Calculated properties

When monoclinic ordered Bi<sub>2</sub>Te<sub>0.5</sub>S<sub>2.5</sub> (P2<sub>1</sub>/c) is calculated with r²SCAN+rVV10, the cell volume per atom is 27.9 Å^3/atom.
When Cu3PdO4 (Fmmm) is calculated with r²SCAN+U, the largest local moment is 0.67 Bohr magnetons, the μ<sub>0M</sub> is 0.00 T and the energy of the lowest non-ferromagnetic order relative to the ferromagnetic state is -24 meV per magnetic atom.
We ran r²SCAN+rVV10 on Mn3RuGaSb5 (P21/c) and found that its heat of formation is -0.18 eV per atom.
When cubic Pr<sub>2</sub>ZnIn (Fm-3m) is calculated with DFT-r2SCAN, the cell volume per atom is 27.9 Å^3/atom.
When CoGaSb2 (P1) is calculated with r²SCAN+rVV10, the crystal density is 7.42 g/cc, the decomposition energy (negative if stable) is 104 meV per atom, the energy of cohesion is 3.48 eV per atom and the density of states at the Fermi level is 0.18 per eV per atom.
When tetragonal Ti<sub>2</sub>V<sub>5</sub>Al (P4/mmm) (element: Al, hole: whole) is calculated with r²SCAN, with a whole hole (remark: may be 1 to 2 eV off in a magnet with no gap), the Al K-edge E<sub>0</sub> (first inflection, FCH) is 1558.7 eV, the position of the lowest-energy peak in the aluminum K-edge X-ray absorption spectrum calculated with a full 1s core hole is 1566.2 eV and the Al K-edge XAS energy at maximum intensity, E<sub>max</sub> (FCH) is 1566.2 eV.
When rhombohedral CoRh<sub>2</sub> (R-3m) is calculated with r²SCAN+DMFT at 600 K with a fixed double counting, paramagnetic, the calculated paramagnetic-phase band gap from dynamical mean-field theory is 0.0 eV.
When TaVO3F4 (Pm) is calculated with DFT-r2SCAN, the cell volume per atom is 14.3 Å^3/atom.